{"compound": "amorphous In-Zn oxide (In:Zn = 1:3)", "system": "H atom (neighbours Zn at 1.63 Å (which has 3 O), Zn at 1.70 Å (3 O); nearest O at 2.42 and 2.44 Å) at interstitial H (charge 0; as H on metal; nearest metals Zn at 1.6 Å, Zn at 1.7 Å, Zn at 2.8 Å, In at 2.9 Å and Zn at 3.4 Å)", "method": "r²SCAN", "remark": "a learned potential made the glass; the structure isn't a minimum in HSE06; this form is never the stable one in HSE06", "¹H isotropic hyperfine coupling constant [MHz]": 311, "weakest principal hyperfine coupling to the hydrogen-1 nucleus [MHz]": 309, "¹H HFCC (intermediate-magnitude principal component) [MHz]": 310, "largest-magnitude principal value of the ¹H hyperfine tensor [MHz]": 313}
{"compound": "amorphous InGaZnO_x (In/Ga/Zn molar ratio 1/1/4)", "system": "H atom (neighbours Zn at 1.67 Å (which has 3 O), Zn at 1.70 Å (4 O); nearest O at 2.57 and 2.63 Å) at interstitial H (charge 0; as H on metal; nearest metals Zn at 1.7 Å, Zn at 1.7 Å, Zn at 3.3 Å, Ga at 3.4 Å and In at 3.5 Å)", "method": "LAK on r2SCAN geometries", "remark": "a learned potential made the glass; the structure isn't a minimum in HSE06; this form is never the stable one in HSE06", "¹H isotropic hyperfine coupling constant [MHz]": 418, "weakest principal hyperfine coupling to the hydrogen-1 nucleus [MHz]": 417, "¹H HFCC (intermediate-magnitude principal component) [MHz]": 418, "largest-magnitude principal value of the ¹H hyperfine tensor [MHz]": 420}
{"compound": "amorphous InGaZnO_x (In/Ga/Zn molar ratio 1/3/2)", "system": "H atom (neighbours Ga at 1.64 Å (which has 4 O), Zn at 2.02 Å (3 O); nearest O at 2.68 and 2.77 Å) at an O vacancy holding one H (charge 0; as H on metal; the missing O was bonded to 2 Ga and 1 Zn; nearest metals Ga at 1.7 Å, Zn at 2.0 Å, Ga at 2.8 Å, Ga at 3.3 Å and Ga at 3.3 Å)", "method": "LAK on r2SCAN geometries", "remark": "not checked against measurements; a learned potential made the glass; it may ionize in a larger cell; this form is never the stable one in HSE06", "¹H isotropic hyperfine coupling constant [MHz]": 6.9, "weakest principal hyperfine coupling to the hydrogen-1 nucleus [MHz]": 5.9, "¹H HFCC (intermediate-magnitude principal component) [MHz]": 6.1, "largest-magnitude principal value of the ¹H hyperfine tensor [MHz]": 8.6}
{"compound": "a-InGaZnO4 at a low density of 4.75 g/cm³", "system": "H that isn't a hydroxyl's at an O vacancy holding two H (charge +1; with one electron trapped on metals)", "method": "LAK on r2SCAN geometries", "remark": "not checked against measurements; a learned potential made the glass; such forms are almost never the stable ones; some sites aren't minima in HSE06", "site-averaged isotropic hyperfine constant of ¹H (4 sites) [MHz]": 82, "isotropic part of the hydrogen-1 hyperfine tensor (lowest of 4 sites) [MHz]": 4, "isotropic ¹H HFCC (max. of 4 sites) [MHz]": 264, "1σ spread in A_iso(¹H) across 4 sites [MHz]": 123}
{"compound": "amorphous In-Zn oxide (In:Zn = 1:5)", "system": "H atom (neighbours Zn at 1.69 Å (which has 3 O), Zn at 1.76 Å (4 O); nearest O at 2.41 and 2.55 Å) at an O vacancy holding one H (charge 0; as H on metal; the missing O was bonded to 1 In and 2 Zn; nearest metals In at 1.7 Å, Zn at 2.2 Å, Zn at 2.5 Å, Zn at 2.6 Å and Zn at 3.1 Å)", "method": "HSE06 on r2SCAN geometries", "remark": "not checked against measurements; a learned potential made the glass; this form is never the stable one in HSE06", "¹H isotropic hyperfine coupling constant [MHz]": 56.7, "weakest principal hyperfine coupling to the hydrogen-1 nucleus [MHz]": 55.0, "¹H HFCC (intermediate-magnitude principal component) [MHz]": 55.3, "largest-magnitude principal value of the ¹H hyperfine tensor [MHz]": 59.9}
{"compound": "amorphous InGaZnO_x (In/Ga/Zn molar ratio 3/1/2)", "system": "H atom (neighbours Zn at 1.68 Å (which has 3 O), Zn at 1.79 Å (4 O); nearest O at 2.58 and 2.59 Å) at interstitial H (charge 0; as H on metal; nearest metals Zn at 1.7 Å, Zn at 1.8 Å, Zn at 3.0 Å, In at 3.6 Å and In at 3.7 Å)", "method": "r²SCAN", "remark": "a learned potential made the glass; the structure isn't a minimum in HSE06; this form is never the stable one in HSE06", "¹H isotropic hyperfine coupling constant [MHz]": 326, "weakest principal hyperfine coupling to the hydrogen-1 nucleus [MHz]": 323, "¹H HFCC (intermediate-magnitude principal component) [MHz]": 325, "largest-magnitude principal value of the ¹H hyperfine tensor [MHz]": 329}
{"compound": "amorphous InGaZnO_x (In/Ga/Zn molar ratio 1/2/1)", "system": "H atom (no metal; nearest O at 2.42 and 2.93 Å; H at 0.748 Å) at an O vacancy holding two H (charge +1; as H2; the missing O was bonded to 1 In, 1 Ga and 1 Zn; nearest metals Ga at 2.0 Å, Zn at 2.0 Å, In at 2.9 Å, Ga at 3.1 Å and Ga at 3.2 Å)", "method": "r²SCAN", "remark": "not checked against measurements; a learned potential made the glass; this form is never the stable one in HSE06", "¹H isotropic hyperfine coupling constant [MHz]": 4.6, "weakest principal hyperfine coupling to the hydrogen-1 nucleus [MHz]": -1.3, "¹H HFCC (intermediate-magnitude principal component) [MHz]": 1.7, "largest-magnitude principal value of the ¹H hyperfine tensor [MHz]": 13.4}
{"compound": "Ga2O3 in the amorphous phase", "system": "H atom (neighbours Ga at 1.71 Å (which has 4 O), Ga at 1.92 Å (3 O), Ga at 2.02 Å (5 O); nearest O at 2.31 and 2.40 Å) at an O vacancy holding one H (charge 0; as H on metal; the missing O was bonded to 4 Ga; nearest metals Ga at 1.6 Å, Ga at 2.0 Å, Ga at 2.2 Å, Ga at 2.2 Å and Ga at 3.3 Å)", "method": "r²SCAN", "remark": "not checked against measurements; a learned potential made the glass; it may ionize in a larger cell; this form is never the stable one in HSE06", "¹H isotropic hyperfine coupling constant [MHz]": 89, "weakest principal hyperfine coupling to the hydrogen-1 nucleus [MHz]": 79.0, "¹H HFCC (intermediate-magnitude principal component) [MHz]": 81.0, "largest-magnitude principal value of the ¹H hyperfine tensor [MHz]": 108}